Relaxed structures from a DFT study of the aqueous equilibrium [Pt(OH)4(H2O)2] + C2H2O4 ⇌ [Pt(C2O4)(OH)2(H2O)2] + 2 H2O; ligand, in any protonation state: oxalate

They can include metastable forms and fragments. Learned potentials proposed many of the starting structures.

A dissolved species (2 C, 6 H, 8 O and 1 Pt atoms, singlet), relaxed in B3LYP-D4 in a continuum of water:
17
pbc="F F F"
Pt 0.011 0.354 0.192
O 1.078 -1.309 0.356
C 0.448 -2.387 -0.048
O 0.942 -3.496 -0.003
C -0.988 -2.153 -0.608
O -1.383 -0.917 -0.605
O -1.65 -3.094 -1.016
O -0.786 0.042 1.949
O 0.835 0.631 -1.727
O 1.375 1.563 0.961
O -1.148 2.048 -0.02
H -0.205 0.503 2.579
H 0.2 1.032 -2.35
H 1.593 1.245 -1.685
H 2.125 1.01 1.236
H -1.834 2.07 0.677
H -0.612 2.855 0.11

A dissolved species (2 C, 8 H, 9 O and 1 Pt atoms, singlet), relaxed in B3LYP-D4 in a continuum of water:
20
pbc="F F F"
Pt 0.189 -0.231 0.996
O -0.599 -0.059 -0.918
C -0.25 0.817 -1.783
O 0.584 1.716 -1.669
C -1.017 0.671 -3.128
O -1.89 -0.321 -3.173
O -0.822 1.414 -4.061
O -1.249 0.918 1.66
O 1.462 1.422 0.77
O 1.728 -1.44 0.213
O 0.904 -0.442 2.813
O -0.924 -1.83 1.226
H -1.126 0.948 2.625
H 0.449 -1.219 3.179
H -1.787 -1.503 1.53
H 2.389 -1.638 0.903
H 1.192 2.138 1.374
H 1.27 1.745 -0.16
H -1.89 -0.797 -2.316
H 1.387 -2.306 -0.08

A dissolved species (2 C, 6 H, 8 O and 1 Pt atoms, singlet), relaxed in B3LYP-D4 in a continuum of water:
17
pbc="F F F"
Pt 0.354 0.012 -0.055
O -0.521 0.229 1.712
C -1.776 0.603 1.64
O -2.466 0.796 2.622
C -2.343 0.775 0.198
O -1.502 0.522 -0.757
O -3.502 1.118 0.031
O 1.172 -0.188 -1.935
O 0.832 1.907 -0.09
O -0.224 -2.014 -0.034
O 2.074 -0.507 0.775
H 1.596 2.003 0.504
H -0.46 -2.347 -0.92
H 2.793 -0.175 0.212
H 1.549 0.667 -2.224
H 0.514 -2.572 0.275
H 1.91 -0.829 -1.955

A dissolved species with 12 outer waters (2 C, 30 H, 20 O and 1 Pt atoms, singlet), relaxed in B3LYP-D4 in a continuum of water:
53
pbc="F F F"
Pt 0.094 -0.834 -1.015
O 1.908 -0.183 -1.54
C 2.454 -0.878 -2.501
O 3.551 -0.632 -2.969
C 1.61 -2.079 -3.028
O 0.45 -2.229 -2.454
O 2.04 -2.805 -3.907
O -0.209 0.592 0.357
O 0.997 -2.12 0.313
O -0.72 0.31 -2.418
O -1.737 -1.619 -0.546
H 0.63 0.784 0.84
H 1.381 -1.708 1.167
H 0.402 -2.893 0.577
H -0.37 1.213 -2.286
H -2.467 -1.14 -1.092
H -1.927 -1.45 0.42
O 4.026 5.288 0.341
H 4.244 5.838 -0.428
H 3.373 5.81 0.834
O -0.163 -1.606 4.075
H -0.277 -1.004 4.826
H -0.839 -1.326 3.414
O 2.028 -1.186 2.475
H 2.116 -0.222 2.294
H 1.295 -1.275 3.132
O -1.818 -0.821 2.003
H -1.213 -0.159 1.574
H -2.618 -0.327 2.241
O -4.525 1.524 -0.394
H -3.725 1.856 0.088
H -5.052 1.065 0.277
O 3.094 2.764 -0.384
H 2.234 2.88 -0.846
H 3.394 3.671 -0.149
O -0.471 -4.215 0.85
H -0.65 -4.478 -0.089
H -1.333 -3.959 1.212
O 0.48 2.753 -1.407
H -0.053 3.561 -1.351
H 0.182 2.197 -0.656
O -3.314 -0.29 -2.045
H -2.477 0.153 -2.336
H -3.788 0.373 -1.482
O -2.228 2.43 0.756
H -2.273 2.517 1.72
H -1.519 1.764 0.594
O -0.684 -4.738 -1.819
H -1.581 -4.787 -2.183
H -0.323 -3.89 -2.154
O 2.055 1.448 1.724
H 1.802 2.115 2.38
H 2.514 1.947 0.993
